First-principles data

[r²SCAN] gallium oxide [C2/m], β-gallia-type structure, axes b < c < a, β = 104°, in biaxial tension in (010), equal strains in the plane, free along its normal: biaxial modulus (at small strain) = 371 GPa